DFT results

Sc5Co(110) surface in C2/m (12.4 Å thin film) was studied in MACE-MPA-0 (machine-learned potential), where its γ_surf equals 1.20 J/m^2.
Ga substituting for Mg (site 1 of 2) in β-MgMoO4 in C2/m (1 in 8) was studied in HSE06 (remark: doubtful: it includes the strain energy of another functional's geometry), where its substitutional energy equals 4.37 eV.
delafossite ScCuO2(11-20) surface in R-3m (6.4 Å thin film) was studied in vdW-DF3-opt2, where its E_vac − E_CBM equals 2.49 eV.
Fe_Si (site 3 of 3) in strontium metasilicate in P-1 (1 in every 6 substituted) was studied in r2SCAN+rVV10, where its net spin magnetic moment per cell equals 4 μB and its largest atomic spin magnetic moment equals 2.974 μB.
Within PBEsol, Pt2Pd5(001) surface in C2/m (6.1 Å thin film) is found to have a γ_surf of 2.03 J/m^2.
Fe8GaSn5Ge2 in I4/mmm was studied in MACE-MPA-0 (machine-learned potential), where its Hill-averaged shear modulus G_H equals 17.84 GPa, its E_VRH equals 48.97 GPa, its max. Γ phonon freq. (computed cell) equals 194.2 cm⁻¹, its mixing energy relative to Fe4Ga3Ge and Fe4Sn3Ge in the P4/mmm structure equals 7.368 meV per atom, its polycrystalline Poisson's ratio ν (Hill average) equals 0.372 and its longitudinal wave speed c_L in a polycrystal equals 3.154 km s⁻¹.
Fe8N in I4/mmm was studied in HISS, where its total magnetic moment per atom equals 2.49 Bohr magnetons per atom. As measured, it has a saturation moment per atom of 2.49 μB (α″, at unit-cell volume 205.8 A3).
Within HSEsol, magnesium tetraboride in Pnma is found to have a calculated electronic band gap of 0.66 eV.
A neutral Au-on-Ge antisite (4-fold site) in Ba2MgAu4Ge3 in P-4m2 (30-atom cell) was studied in r2SCAN, where its average DOS within approximately ±0.4 eV of the Fermi level equals 0.465 states/eV per atom.
Cu3NiTe4 in P-43m was studied in HSEsol, where its V/N equals 22.6 Å^3/atom.
Sn2Ge6S4Te3Se in Cm was studied in PBEsol, where its mixing energy relative to SnGe3S2Se2 and SnGe3S2Te2 in the R3m structure equals 2.936 meV per atom.
O_C (site 2 of 5) in 15R-carborundum in R3m (1 in every 35 substituted) was studied in MACE-MPA-0+D3(BJ) (machine-learned potential), where its substitutional energy equals -1.34 eV.